Within r²SCAN, B₂TaNbO₈ (I4̄m2) (remark: doubtful) is found to have a me* of 4.83 m_e. CsRb₃Cl₄ (Im3̄m) was studied in GGA-PBE, where its me* equals 0.37 m_e. Within PBE+D3, K₄IBr₂Cl (I4/mmm) is found to have a me* of 0.34 m_e. Within GGA-PBEsol, In₆AlGaN₈ (Cm) is found to have a me* of 0.05 m_e. Within GGA-PBE, Zn5SSe3Te (Imm2) is found to have a me* of 0.12 m_e. Within GLLB-SC, Cd₂HgCl₆ (C2/m) is found to have a me* of 0.60 m_e. Within LAK, ScGa₂AlO₆ (R3) is found to have a me* of 0.40 m_e. Within vdW-DF-C09, A-type yttria (P3̄m1) is found to have a me* of 0.78 m_e. Within GGA-PBEsol, Sc₂InAlN₄ (Pmmm) is found to have a me* of 0.26 m_e. Within GGA-PBEsol, Cd2BiSbGa2S8 (C2) (remark: doubtful) is found to have a me* of 0.49 m_e. rhombohedral Bi2Se3 (R-3m) was studied in r²SCAN+D3(BJ), where its me* equals 0.13 m_e. In experiments on Bi2Se3 (R-3m), the electron mass is 0.155 m_e. Within TPSS, In₄Se₃S (Cm) is found to have a me* of 0.11 m_e. An isolated sheet of Hg₃B₂O₆ (R3̄c) (2-layer stack) was studied in LDA, where its me* equals 0.64 m_e. Within GGA-PBEsol, MgCd₂Zn₃O₆ (R3) is found to have a me* of 0.13 m_e. zinc metastannate (ZnSnO₃) (C2/m) was studied in GGA-PBE, where its me* equals 0.16 m_e. Within GGA-PBE, Sc₃In₂GaN₆ (C2/m) (remark: doubtful) is found to have a me* of 0.65 m_e. Within LDA, Ga₃Al₂AsSb₄ (Imm2) (remark: doubtful: the gap is so narrow that the bands may be inverted) is found to have a me* of 0.02 m_e. An isolated sheet of rhombohedral boron nitride (5-layer stack) was studied in TPSS, where its me* equals 0.48 m_e. An isolated sheet of HfZrS₄ (P2/m) (3-layer stack) was studied in vdW-DF-cx (remark: doubtful), where its me* equals 0.42 m_e. SnGeSi₈C₁₀ (P1) was studied in WC (remark: doubtful), where its me* equals 0.30 m_e. Al8AsPSb6 (Amm2) was studied in GGA-PBEsol, where its me* equals 0.19 m_e. Ga2Al2Sb3As (Pm) was studied in LDA (remark: doubtful: the gap is so narrow that the bands may be inverted), where its me* equals 0.06 m_e. GeSn₃Si₂N₈ (Pm) was studied in GGA-PBE, where its me* equals 0.22 m_e. MgCdHgTe₃ (Imm2) was studied in LDA+U, where its me* equals 0.06 m_e. Within rSCAN, Ta₄Fe₄BiSb₃ (P4̄3m) is found to have a me* of 0.36 m_e. Within LDA, an isolated sheet of antimony sulfide (Sb₂S₃) (P3̄m1) (2-layer stack) is found to have a me* of 0.14 m_e. MoSeTe (P3̄m1) was studied in rev-vdW-DF2, where its me* equals 0.58 m_e. Within GGA-PBEsol, K₂PdBr₃Cl (Amm2) is found to have a me* of 0.77 m_e. Within r²SCAN, Cd₂ZnSeTe₂ (Imm2) is found to have a me* of 0.10 m_e. MgHgZn3S5 (R3m) was studied in PBE+D3, where its me* equals 0.17 m_e. Within WC, InAlGa₂P₄ (Cm) is found to have a me* of 0.22 m_e. A sheet of Zn3PbSi2Cl18 was studied in GGA-PBEsol, where its me* equals 1.89 m_e.